| formula | space group | method | result |
|---|---|---|---|
| Sc2TiAlN | P4/mmm, tetragonal | DFT (r2SCAN) | imaginary part of the dielectric constant due to interband transitions at 3 eV 15; imaginary part of the dielectric constant due to interband transitions at 5 eV 5.8 |
| Sr2ZnIn | P4/mmm, tetragonal | DFT (r2SCAN) | imaginary part of the dielectric constant due to interband transitions at 0.5 eV 58; imaginary part of the dielectric constant due to interband transitions at 0.75 eV 45; imaginary part of the dielectric constant due to interband transitions at 1 eV 19; imaginary part of the dielectric constant due to interband transitions at 1.25 eV 14; imaginary part of the dielectric constant due to interband transitions at 1.5 eV 14; imaginary part of the dielectric constant due to interband transitions at 2 eV 13 |
| A15 Ta3Sb | - | DFT (r2SCAN) | imaginary part of the dielectric constant due to interband transitions at 3 eV 22; imaginary part of the dielectric constant due to interband transitions at 5 eV 14 |
| LaCoAl4 | Pmma | DFT (r2SCAN) | imaginary part of the dielectric constant due to interband transitions at 3 eV 19; imaginary part of the dielectric constant due to interband transitions at 5 eV 8.3 |
| RhIr2Al3 | P4/mmm, tetragonal | DFT (r2SCAN) | imaginary part of the dielectric constant due to interband transitions at 0.5 eV 23; imaginary part of the dielectric constant due to interband transitions at 0.75 eV 27; imaginary part of the dielectric constant due to interband transitions at 1 eV 26; imaginary part of the dielectric constant due to interband transitions at 1.25 eV 23; imaginary part of the dielectric constant due to interband transitions at 1.5 eV 19; imaginary part of the dielectric constant due to interband transitions at 2 eV 14 |
| YMg2Pd5 | I4/mmm, tetragonal | DFT (r2SCAN) | imaginary part of the dielectric constant due to interband transitions at 3 eV 13; imaginary part of the dielectric constant due to interband transitions at 5 eV 6.0 |
| Ni6CuAl5 | Immm, orthorhombic | DFT (r2SCAN) | imaginary part of the dielectric constant due to interband transitions at 0.5 eV 42; imaginary part of the dielectric constant due to interband transitions at 0.75 eV 10; imaginary part of the dielectric constant due to interband transitions at 1 eV 7.3; imaginary part of the dielectric constant due to interband transitions at 1.25 eV 7.7; imaginary part of the dielectric constant due to interband transitions at 1.5 eV 7.9; imaginary part of the dielectric constant due to interband transitions at 2 eV 9.1 |
| Ru3Rh2Pt | C2/m, monoclinic | DFT (r2SCAN) | imaginary part of the dielectric constant due to interband transitions at 0.5 eV 191; imaginary part of the dielectric constant due to interband transitions at 0.75 eV 107; imaginary part of the dielectric constant due to interband transitions at 1 eV 94; imaginary part of the dielectric constant due to interband transitions at 1.25 eV 67; imaginary part of the dielectric constant due to interband transitions at 1.5 eV 51; imaginary part of the dielectric constant due to interband transitions at 2 eV 36 |